Calculated properties

RPBE gives vanadium (V, which isn't a vacancy) on Co's site in B20 CoSi in P213 (remark: not checked against measurements) a relaxation volume of 6.8 Å³, a local moment on the solute of 1.2 μB, a change in the total moment from the defect of 3.2 μB, a slope of the formation energy with tensile biaxial strain in the (001) plane of -106 meV/% and a slope of the formation energy with tensile strain under uniaxial stress along [100] of -38 meV/%.
HSE06 (relaxed in HSE06) gives one added water molecule (whole or as two hydroxyls) in amorphous In-Zn oxide (In:Zn = 5:1) (at a site beside a void where it rests at charge 0 as two hydroxyls, with O bonded to In at 2.25 Å, In at 2.33 Å, In at 2.36 Å, and O bonded to In at 2.18 Å, In at 2.28 Å, In at 2.35 Å, Fermi level at the conduction band minimum, against water vapour) (remark: a learned potential made the glass; not checked against measurements, and a related check on crystals missed; without dispersion; one site in one model) a formation energy (charge 0) of -1.34 eV.
DD-RSH-CAM predicts that the Crᵢ defect in monoclinic B₄C in #8 (remark: a lower state may be missing; a charge may not be stable; a further charge may be stable; this method missed its lab check) has a highest stable charge of 3 e and a lowest stable charge of -3 e.
transition-state theory on r2SCAN+rVV10 gives an isolated Al adatom on Cl-terminated Si(100)-(2×1) (one Cl per dimer atom) (remark: this method missed its lab check on barriers; a lower site between the capping atoms may have been missed; may depend on the cell and k-mesh) a rate per path of hopping in the easiest direction (25 °C) of 610000 s⁻¹, a rate per path of hopping in the easiest direction (100 °C) of 1.1e+07 s⁻¹, a rate per path of hopping in the easiest direction (250 °C) of 3e+08 s⁻¹ and a rate per path of hopping in the easiest direction (400 °C) of 1.9e+09 s⁻¹.
r2SCAN+rVV10//rev-vdW-DF2 predicts that SiHCH₃/NiSi(111) with mixed Ni/Si termination (remark: the same calculation in rev-vdW-DF2 missed its lab check) has a formation energy (against CH4(g), SiH4(g) and H2(g)) of -0.65 eV.
r2SCAN+rVV10 gives the reaction AsH2C(CH3)3(g) → AsHC(CH3)3* + H* (dissociative adsorption; AsHC(CH3)3 goes to the Si atom and H to the Ge atom) at the two atoms of one dimer (bare Si and bare Ge) on otherwise H-passivated Si(001)-2×1 surface (2.36 nm² surface cell) a As-Si distance at the transition state (a bond that the reaction forms) of 2.38 Å, a H-Ge distance at the transition state (a bond that the reaction forms) of 2.17 Å, a As-H distance at the transition state (a bond that the reaction breaks) of 1.64 Å and a lower bound on the transition state's imaginary frequency of 688 cm-1.
RPBE//rev-vdW-DF2 predicts that the reaction Ru(dmbd)(CO)* → Ru(CO)* + dmbd* on Ru(10-15) (dmbd: 2,3-dimethylbutadiene) (remark: the saddle has no imaginary mode on a rigid slab; the barrier may be too low, as DFT didn't follow the whole path) has an activation barrier from the adsorbed reactant of 0.36 eV.
PBE0-D3(BJ)/SMD//B3LYP-D4 predicts that the scission of the Si-N bond of Si(NH₂)₂(OH)-NHSiH₃ (a Si3N4 model cluster) by OH⁻ in aqueous solution (associative pathway, 3 additional explicit waters, etchant concentration 1 mol/L) (remark: this method missed its lab check; in ωB97M-V/SMD it lies below a neighboring minimum, so is no barrier from that side) has a Gibbs energy of the third transition state relative to the separated reactants (Si-N breaks, 25 °C) of 56.6 kJ/mol.
PBE0-D3(BJ)//ωB97X-D3(BJ) predicts that the gas-phase dissociative electron attachment e⁻ + SnH(OMe)3 → SnH(OMe)2 + OCH3⁻ (remark: not checked against measurements) has a thermochemical threshold energy at 0 K of 1.65 eV.
rev-vdW-DF2 predicts that iPrOH adsorbed on bare RuAl(110) (not dissociated, surface concentration 1.00E14 cm-2) has a shortest bond from adsorbate O to surface Ru of 2.28 Å.
r2SCAN+rVV10 gives the reaction Si-CH3 + HCl → Si-Cl + CH4 of one molecule with one Si-CH3 bond in organosilicate glass (SiCOH) with CH3/Si = 1/3 (Si₃₀C₁₀O₅₅H₃₀ model) (one representative 1.83 Å Si–C bond, first shell of attacked Si: 3 O + 1 C, of leaving C: 3 H + 1 Si at 109°, 111° and 112° from the bond, values for the reacted structure) (remark: the glass is a bond-switching model) a Bader charge of the attacked Si of 3.20 e and a Bader charge of the molecule's Cl of -0.76 e.
DFT (r2SCAN) predicts that the Σ15 (5-12)[11-2] symmetric tilt grain boundary in rock-salt MgO (remark: from thin grains and few k-points, so it can be tenths of an eV off) has a calculated band gap of 3.87 eV.
optB88-vdW//rev-vdW-DF2 gives the reaction 2 Ru(chd)(CO)3(g) + 3 SiH2I2(g) → Ru2Si3(s) + 2 chd(g) + 6 CO(g) + 3 H2(g) + 3 I2(g) (chd: 1,3-cyclohexadiene) (remark: this method missed its lab check, putting depositions too far uphill) an electronic reaction energy of 6.26 eV, a reaction free energy with each gas at 1 bar (200 °C) of 0.19 eV, a reaction free energy with each gas at 1 bar (300 °C) of -0.97 eV and a reaction free energy with each gas at 1 bar (400 °C) of -2.11 eV.
r2SCAN+rVV10//rev-vdW-DF2 gives the elementary step *Cp → *cyclo[CCHCHCHCH] + *H on the Al/Ni termination of NiAl(110) (remark: the same calculation in rev-vdW-DF2 missed its lab check; the barrier may be too low, as DFT didn't follow the whole path) an activation barrier from the adsorbed reactant of 1.13 eV.
DFT (r2SCAN) predicts that an O atom (bonded to 4 In; 3.08 Å from the defect) at interstitial H (charge +1; as a hydroxyl; nearest metals In at 2.6 Å, In at 2.7 Å, Zn at 2.9 Å, In at 2.9 Å and In at 3.1 Å) in amorphous In-Ga-Zn oxide (In:Ga:Zn = 3:1:1) (remark: not checked against measurements; a learned potential made the glass; without the cell's charged background, about 0.2 eV higher per unit of positive charge; with the core hole its sign may differ) has an initial-state O 1s binding-energy shift (relative to its element's mean in the defect-free film) of 0.53 eV and an initial-state O 1s binding-energy shift (relative to the same atom without the defect) of 0.03 eV.
DFT (r2SCAN) gives Si-decorated Σ5 (310)[001] symmetric tilt GB in face-centred cubic Cu (solute coverage of 1.24 nm⁻²) (remark: this method missed its lab check) a segregation energy from its most stable site in bulk Cu (negative if bound) (most stable site) of -0.35 eV.
HISS predicts that oxygen vacancy with incorporated fluorine near the interface between amorphous HfO₂ and the amorphous InGaZn₄O₇ beneath it (0.9 Å deep in a-InGaZn₄O₇, measured from interface 2) (remark: one site in one model; a nearby site is lower; a lower state of another sort isn't counted; a lower structure may be missing; not checked against measurements) has a passivation reaction energy (negative if exothermic) exchanging atoms with F2 molecules (Fermi level at mid-gap of amorphous InGaZn4O7) of -4.95 eV and a passivation reaction energy (negative if exothermic) from HF, releasing 1/2 H2 (Fermi level at mid-gap of amorphous InGaZn4O7) of -1.91 eV.
LAK on r2SCAN geometries predicts that an O atom (bonded to 4 In; 3.58 Å from the defect) at interstitial H (charge -1; as a hydroxyl; nearest metals In at 2.9 Å, In at 2.9 Å, In at 2.9 Å, In at 3.0 Å and In at 3.0 Å) in amorphous In2O3 (remark: such values missed their lab check; a learned potential made the glass; it may ionize in a larger cell; metals trap two of the electrons, and in HSE06 such forms are almost never as stable as charge +1; includes a lasting rearrangement of the glass) has a quadrupole coupling C_Q of ¹⁷O of 1.77 MHz.
r2SCAN-D4//ωB97X-D3(BJ) predicts that dissociative electron attachment to gas-phase ICl₃ yielding ICl₂⁻ + Cl (remark: not checked against measurements) has a thermochemical threshold energy at 0 K of -2.69 eV.
DFT (r2SCAN) predicts that the Rhᵢ defect in monoclinic HfO₂ in #14 (N↑ − N↓ equivalent to 0 μB at q = +3 and 1 μB at q = +2) (remark: a lower electronic state was found; such energies were too low in their lab check) has a vertical emission energy if radiative (electron capture at charge +3) of 1.92 eV.
PBEsol (partly with r2SCAN force constants) + T-matrix and Boltzmann transport gives the Gd_In defect in zinc-blende InP (neutral defects, 1 × 10²⁰ cm⁻³, 300 K, RTA) (remark: the same calculation in r2SCAN missed its lab check) a phonon frequency (below which 50% of the heat is carried) of 1.1 THz and a phonon mean free path (below which 50% of the heat is carried) of 190 nm.
B2GP-PLYP-D3(BJ)//ωB97X-D3(BJ) gives the ion-pair process [AlBr₃]2(g) + e⁻ → AlBr₃⁺(g) + AlBr₃⁻(g) + e⁻ (remark: not checked against measurements) a thermochemical threshold energy at 0 K of 10.21 eV.
DFT (PBEsol) predicts that Y-substituted wurtzite Zn₀.₆₇Mg₀.₃₃O (cation-site fraction 4.17%) with compensating cation vacancies (cation-site fraction 2.08%) (no applied stress, one SQS realization with cell contents Zn₂₉Mg₁₆Y₂O₄₈) (remark: not checked against measurements) has an electromechanical coupling kt² of 15.3 %.
r2SCAN on r2SCAN+rVV10 geometries gives an N atom (in C6H20HfN3O3Zr; bonded to 2 C and Zr; one of 3 alike) of the adsorbed product of the step Hf-O-H* + Zr(NMe2)4 → Hf-O-Zr(NMe2)3* + HNMe2 (earlier: HfCl4 binds at O-H and loses Cl as HCl, then H2O replaces the grafted group's Cl with OH, releasing HCl (three times)) on α-cristobalite SiO₂(101) slab with single (Q3) silanols at a coverage of 4.9 nm⁻² (θ = 0.61 nm⁻²) (remark: the product may have lower forms) a Bader charge of N (ground state) of -1.31 e, a Bader charge of N (with the core hole, counting its charge) of -1.20 e, an adsorbate's gain of Bader electrons with the core hole (which overstates the charge transfer) of 0.09 and a range of the initial-state N 1s shifts over the like atoms (highest less lowest) of 0.20 eV.